According to DFT-r2SCAN, the complex of an interstitial N atom and a substitutional S_Cu defect in cubic Cu in Fm-3m, no. 225 (supercell of 108 sites, pair distance 3.97 Å, 1 shared host neighbour, N with 6 neighbouring Cu) has a S off-site displacement of 0.09 Å. At the DFT-r2SCAN level, the O-S pair (interstitial O and S off-centre on a vacant Al site) in Al in Fm-3m (108-site supercell, 2.94 Å apart, sharing 1 host neighbour, O beside 4 Al, S beside 3 Al) shows a S off-site displacement of 0.71 Å.